Formula; System; Theory; Remark; Result
(110)-oriented Mo with a (2×1) superstructure of O in threefold hollows (one O per two surface Mo atoms); "MoCl5 adsorbed on a full inhibitor layer of butanethiol (bound by BuSH → C4H9S* + ½ H2; 5.0 per nm²), 1.82 nm² cell, gas at 10 Pa"; transition-state theory on rev-vdW-DF2//r2SCAN+rVV10; "not checked against measurements; each molecule is taken to wait as the bound ion; the adsorbed precursor is ionized, so this holds only at about one per cell; with estimated vibrations"; log10 of the equilibrium site occupancy (fraction of sites) by the intact molecule at 400 °C, neglecting reactions -4.0
Si(100)-(2×1), with one H on each dimer atom, carrying the product of Si-H* + MoCp2H2 → Si-MoH2(C5H5)* + CpH; H2 adsorbed, 1.18 nm² cell; ωB97M-V//r2SCAN+rVV10; "not checked against measurements; the precursor's own reaction is doubtful"; non-dissociative adsorption energy (negative if bound) -0.05 eV